{"compound": "tetragonal LaNiPdAs2", "space_group": "P4/nmm, tetragonal", "method": "r²SCAN", "plasma energy ħω_p [eV]": 3.66, "Fermi velocity vF (rms) [×10⁵ m/s]": 5.19, "resistivity–mean free path product (ρλ) [×10⁻¹⁶ Ω m²]": 20.1, "min. plasma freq. [eV]": 2.79, "Drude plasma energy (maximum over directions) [eV]": 4.03, "ρλ product along the best axis [×10⁻¹⁶ Ω m²]": 16.1}
{"compound": "trigonal BaLaMg2Sn2", "space_group": "P-3m1, trigonal", "method": "r²SCAN", "plasma energy ħω_p [eV]": 2.70, "Fermi velocity vF (rms) [×10⁵ m/s]": 4.16, "resistivity–mean free path product (ρλ) [×10⁻¹⁶ Ω m²]": 29.7, "min. plasma freq. [eV]": 1.25, "Drude plasma energy (maximum over directions) [eV]": 3.19, "ρλ product along the best axis [×10⁻¹⁶ Ω m²]": 22.1}
{"compound": "monoclinic Y6ScAl2", "space_group": "C2/m, monoclinic", "method": "r²SCAN", "plasma energy ħω_p [eV]": 1.71, "Fermi velocity vF (rms) [×10⁵ m/s]": 2.04, "resistivity–mean free path product (ρλ) [×10⁻¹⁶ Ω m²]": 38.2, "min. plasma freq. [eV]": 1.09, "Drude plasma energy (maximum over directions) [eV]": 2.35, "ρλ product along the best axis [×10⁻¹⁶ Ω m²]": 22.7}
{"compound": "tetragonal Hf2TaGa2", "space_group": "P4/mbm, tetragonal", "method": "r²SCAN", "plasma energy ħω_p [eV]": 3.21, "Fermi velocity vF (rms) [×10⁵ m/s]": 3.45, "resistivity–mean free path product (ρλ) [×10⁻¹⁶ Ω m²]": 17.3, "min. plasma freq. [eV]": 3.11, "Drude plasma energy (maximum over directions) [eV]": 3.40, "ρλ product along the best axis [×10⁻¹⁶ Ω m²]": 15.3}
{"compound": "monoclinic Er3CoSi3", "space_group": "C2/m, monoclinic", "method": "r²SCAN", "plasma energy ħω_p [eV]": 1.45, "Fermi velocity vF (rms) [×10⁵ m/s]": 1.56, "resistivity–mean free path product (ρλ) [×10⁻¹⁶ Ω m²]": 44.1, "min. plasma freq. [eV]": 1.29, "Drude plasma energy (maximum over directions) [eV]": 1.58, "ρλ product along the best axis [×10⁻¹⁶ Ω m²]": 38.6}
{"compound": "cubic PdAu", "space_group": "Pm-3m, cubic", "method": "r²SCAN", "plasma energy ħω_p [eV]": 6.24, "Fermi velocity vF (rms) [×10⁵ m/s]": 6.17, "resistivity–mean free path product (ρλ) [×10⁻¹⁶ Ω m²]": 9.52}
{"compound": "rhombohedral Cr2CAs", "space_group": "R-3m, rhombohedral", "method": "r²SCAN", "plasma energy ħω_p [eV]": 2.87, "Fermi velocity vF (rms) [×10⁵ m/s]": 3.69, "resistivity–mean free path product (ρλ) [×10⁻¹⁶ Ω m²]": 22.4, "min. plasma freq. [eV]": 1.88, "Drude plasma energy (maximum over directions) [eV]": 3.26, "ρλ product along the best axis [×10⁻¹⁶ Ω m²]": 17.4}
{"compound": "tetragonal TiRh4Zn3", "space_group": "I4/mmm, tetragonal", "method": "r²SCAN", "plasma energy ħω_p [eV]": 4.43, "Fermi velocity vF (rms) [×10⁵ m/s]": 4.75, "resistivity–mean free path product (ρλ) [×10⁻¹⁶ Ω m²]": 12.4, "min. plasma freq. [eV]": 4.12, "Drude plasma energy (maximum over directions) [eV]": 4.57, "ρλ product along the best axis [×10⁻¹⁶ Ω m²]": 11.8}
{"compound": "Sc4MgRh2Ga", "space_group": "R-3m", "method": "r²SCAN", "plasma energy ħω_p [eV]": 3.33, "Fermi velocity vF (rms) [×10⁵ m/s]": 3.84, "resistivity–mean free path product (ρλ) [×10⁻¹⁶ Ω m²]": 17.9, "min. plasma freq. [eV]": 2.97, "Drude plasma energy (maximum over directions) [eV]": 3.49, "ρλ product along the best axis [×10⁻¹⁶ Ω m²]": 16.6}
{"compound": "monoclinic Ca8MgPt2", "space_group": "C2/m, monoclinic", "method": "r²SCAN", "plasma energy ħω_p [eV]": 2.65, "Fermi velocity vF (rms) [×10⁵ m/s]": 3.31, "resistivity–mean free path product (ρλ) [×10⁻¹⁶ Ω m²]": 25.4, "min. plasma freq. [eV]": 2.50, "Drude plasma energy (maximum over directions) [eV]": 2.86, "ρλ product along the best axis [×10⁻¹⁶ Ω m²]": 22.5}
{"compound": "orthorhombic Tl3WO7", "space_group": "Cmcm, orthorhombic", "method": "r²SCAN", "plasma energy ħω_p [eV]": 1.77, "Fermi velocity vF (rms) [×10⁵ m/s]": 4.46, "resistivity–mean free path product (ρλ) [×10⁻¹⁶ Ω m²]": 73.1, "min. plasma freq. [eV]": 0.55, "Drude plasma energy (maximum over directions) [eV]": 2.91, "ρλ product along the best axis [×10⁻¹⁶ Ω m²]": 27.6}
{"compound": "cubic GdCu4Ag", "space_group": "F-43m, cubic", "method": "r²SCAN", "plasma energy ħω_p [eV]": 3.22, "Fermi velocity vF (rms) [×10⁵ m/s]": 3.55, "resistivity–mean free path product (ρλ) [×10⁻¹⁶ Ω m²]": 19.2}